crystal  symmetry  case  functional  result
SnSi2  Cm  Sb substituting for Sn (site 3 of 4), 1 in 12  r2SCAN meta-GGA  energy of substitution 0.43 eV
PdIrGe  P4/nmm  (100) face, 7.8 Å film  DFT (PBE)  DOS near E_F (about ±0.2 eV) 0.692 states/eV per atom
NiHfSi2  Pmn2_1  -  vdW-DF  DOS near E_F (about ±0.2 eV) 0.271 states/eV per atom
SnCuMg  F-43m  -  PET-OMAD-S (machine-learned potential)  ΔH_f -0.20 eV/atom